According to DFT (PBE), Al2Ga4P3Sb3 in P-4m2, no. 115 ([110] axis strained uniaxially by +1.2%) (remark: doubtful: the gap is so narrow that the bands may be inverted) has an orientationally averaged effective hole mass (harmonic average) of 0.087 m_0.

According to DFT (LDA), titanium orthosilicate (TiSiO4) in P2, no. 3 (under biaxial strain of +1% in the (010) plane) (remark: doubtful) has an orientationally averaged effective hole mass (harmonic average) of 1.991 m_0.

According to PBE+D3(BJ), Ga3AlO6 in Cm, no. 8 (under biaxial strain of +1% in the (010) plane) has an orientationally averaged effective hole mass (harmonic average) of 3.320 m_0.

According to PBE+U, TiSc2PbO6 in R32, no. 155 has an orientationally averaged effective hole mass (harmonic average) of 5.126 m_0.

At the DFT (PBE) level, Rb3BiSbCl9 in P3m1 shows an orientationally averaged effective hole mass (harmonic average) of 1.178 m_0.

At the DFT (PBE) level, VAlSr4O8 in C2/m, no. 12 (remark: doubtful) shows an orientationally averaged effective hole mass (harmonic average) of 3.132 m_0.

At the DFT (PBEsol) level, Mg3SeTe2 in P3m1, no. 156 shows an orientationally averaged effective hole mass (harmonic average) of 0.548 m_0.

According to DFT (LDA), ScGe2TaO6 in Fm-3m (remark: doubtful) has an orientationally averaged effective hole mass (harmonic average) of 1.534 m_0.

At the DFT (r2SCAN) level, TiHfSr3O7 in I4mm, no. 107 (under biaxial strain of +1% in the (110) plane) shows an orientationally averaged effective hole mass (harmonic average) of 1.457 m_0, a strain energy per atom of 2.286 meV atom⁻¹ and a mean biaxial stress (tension positive) of 2.808 GPa.

At the PBE+D2 level, LiAlSi2N4 in I-4 (remark: doubtful) shows an orientationally averaged effective hole mass (harmonic average) of 2.379 m_0.

At the DFT (PBEsol) level, Al3GaO6 in R3, no. 146 ([11-20]–[0001] shear strain: +3.6%) (remark: doubtful) shows an orientationally averaged effective hole mass (harmonic average) of 1.742 m_0.

According to DFT (r2SCAN), Sn2CaBaO6 in P4/mmm, no. 123 (remark: doubtful) has an orientationally averaged effective hole mass (harmonic average) of 1.736 m_0.

At the DFT (r2SCAN) level, InCu2ScO4 in C2/m, no. 12 ([001] axis strained uniaxially by +1.5%) (remark: doubtful) shows an orientationally averaged effective hole mass (harmonic average) of 3.756 m_0.

According to DFT (LDA), AlB3N4 in Imm2, no. 44 (remark: doubtful) has an orientationally averaged effective hole mass (harmonic average) of 1.060 m_0.

At the DFT (LDA) level, Sc2Ge2S5 in P-3m1, no. 164 shows an orientationally averaged effective hole mass (harmonic average) of 0.602 m_0.

At the DFT (r2SCAN) level, Zn2TeSe in P3m1, no. 156 shows an orientationally averaged effective hole mass (harmonic average) of 0.288 m_0.

According to DFT (PBEsol), Au6Tl4S5 in P31m, no. 157 has an orientationally averaged effective hole mass (harmonic average) of 0.891 m_0.

According to mBJ, TiSi2O6 in C2, no. 5 (remark: doubtful) has an orientationally averaged effective hole mass (harmonic average) of 3.663 m_0.

According to TPSS, Zn3Cd2Se3Te2 in R3m, no. 160 (remark: doubtful: the gap is so narrow that the bands may be inverted) has an orientationally averaged effective hole mass (harmonic average) of 0.210 m_0.

At the r²SCAN+rVV10 level, InGaSe2 in P3m1 shows an orientationally averaged effective hole mass (harmonic average) of 0.232 m_0.

At the DFT (PBE) level, Al6Sb5As in Pm, no. 6 shows an orientationally averaged effective hole mass (harmonic average) of 0.189 m_0.

According to DFT (PBE), columbite titanium(IV) oxide (under biaxial strain of +3% in the (010) plane) has an orientationally averaged effective hole mass (harmonic average) of 1.495 m_0, a strain energy per atom of 19.96 meV atom⁻¹ and a mean biaxial stress (tension positive) of 10.30 GPa. As measured, unstrained TiO2 (anatase, I41/amd) has a hole mass of 0.8 m_e.

According to DFT (LDA), BaHgO2 in R-3m (+2.4% uniaxial strain along [1-100]) (remark: doubtful) has an orientationally averaged effective hole mass (harmonic average) of 1.162 m_0.

At the revPBE+D3(BJ) level, cesium strontium chloride (CsSrCl3) in P1, no. 1 (fixed CsSrBr3 cell) (remark: doubtful) shows an orientationally averaged effective hole mass (harmonic average) of 3.324 m_0.

According to DFT (PBEsol), Li2H2SeO5 in P2_1, no. 4 (remark: doubtful) has an orientationally averaged effective hole mass (harmonic average) of 6.385 m_0.

According to DFT (PBE), LuGaO3 in C2/m has an orientationally averaged effective hole mass (harmonic average) of 1.220 m_0.

According to DFT (PBEsol), WHfCu2O6 in R-3, no. 148 (remark: doubtful) has an orientationally averaged effective hole mass (harmonic average) of 2.125 m_0.

According to DFT (LDA), a freestanding sheet of Sn2SeTe has an orientationally averaged effective hole mass (harmonic average) of 0.096 m_0.

At the DFT (r2SCAN) level, scandium orthotantalate (ScTaO4) in Pc, no. 7 shows an orientationally averaged effective hole mass (harmonic average) of 3.170 m_0.

According to PW91, Li2NbSbO6 in R3 (remark: doubtful) has an orientationally averaged effective hole mass (harmonic average) of 2.677 m_0.

At the DFT (PBE) level, SnGeS2 in Cm (remark: doubtful: the gap is so narrow that the bands may be inverted) shows an orientationally averaged effective hole mass (harmonic average) of 0.216 m_0.

At the GLLB-SC level, AsNbO4 in Pna2_1, no. 33 shows an orientationally averaged effective hole mass (harmonic average) of 2.640 m_0.